According to r2SCAN, YFeBC (P4/nmm) has a volume-normalised absorption cross-section of a small spherical particle in water over 400–700 nm of 17 μm²/μm³ and a volume-normalised absorption cross-section of a small spherical particle in water over 700–1350 nm of 8.7 μm²/μm³.

At the r2SCAN level, AcPd₄Cd (F-43m) shows a volume-normalised absorption cross-section of a small spherical particle in water over 400–700 nm of 17 μm²/μm³ and a volume-normalised absorption cross-section of a small spherical particle in water over 700–1350 nm of 4.8 μm²/μm³.

According to r2SCAN, Mo2Rh4Pt3 (C2/m) has a volume-normalised absorption cross-section of a small spherical particle in water over 400–700 nm of 7.3 μm²/μm³ and a volume-normalised absorption cross-section of a small spherical particle in water over 700–1350 nm of 2.2 μm²/μm³.

According to r2SCAN, LaSc₂Pd₄Zn (R-3m) has a volume-normalised absorption cross-section of a small spherical particle in water over 400–700 nm of 24 μm²/μm³ and a volume-normalised absorption cross-section of a small spherical particle in water over 700–1350 nm of 4.8 μm²/μm³.

At the r2SCAN level, Ba₃Rh₄In₂ (C2/m) shows a volume-normalised absorption cross-section of a small spherical particle in water over 400–700 nm of 17 μm²/μm³ and a volume-normalised absorption cross-section of a small spherical particle in water over 700–1350 nm of 5.5 μm²/μm³.

At the r2SCAN level, Y3MgZn2 (P4/mmm) shows a volume-normalised absorption cross-section of a small spherical particle in water over 400–700 nm of 19 μm²/μm³ and a volume-normalised absorption cross-section of a small spherical particle in water over 700–1350 nm of 5.9 μm²/μm³.

According to r2SCAN, Rh2HfGa (Fm-3m) has a volume-normalised absorption cross-section of a small spherical particle in water over 400–700 nm of 10 μm²/μm³ and a volume-normalised absorption cross-section of a small spherical particle in water over 700–1350 nm of 5.9 μm²/μm³.

According to r2SCAN, Mg₅CuAg₂ (Pbam) has a volume-normalised absorption cross-section of a small spherical particle in water over 400–700 nm of 11 μm²/μm³ and a volume-normalised absorption cross-section of a small spherical particle in water over 700–1350 nm of 2.2 μm²/μm³.

At the r2SCAN level, HfIrZn (Cmcm) shows a volume-normalised absorption cross-section of a small spherical particle in water over 400–700 nm of 16 μm²/μm³ and a volume-normalised absorption cross-section of a small spherical particle in water over 700–1350 nm of 6.7 μm²/μm³.

At the r2SCAN level, cubic Laves phase GdNi₂ shows a volume-normalised absorption cross-section of a small spherical particle in water over 400–700 nm of 13 μm²/μm³ and a volume-normalised absorption cross-section of a small spherical particle in water over 700–1350 nm of 3.6 μm²/μm³.

According to r2SCAN, CaAg₃Al₅ (Cmcm) has a volume-normalised absorption cross-section of a small spherical particle in water over 400–700 nm of 12 μm²/μm³ and a volume-normalised absorption cross-section of a small spherical particle in water over 700–1350 nm of 3.8 μm²/μm³.

According to r2SCAN, Ti₂MoIr (Fm-3m) has a volume-normalised absorption cross-section of a small spherical particle in water over 400–700 nm of 8.6 μm²/μm³ and a volume-normalised absorption cross-section of a small spherical particle in water over 700–1350 nm of 4.6 μm²/μm³.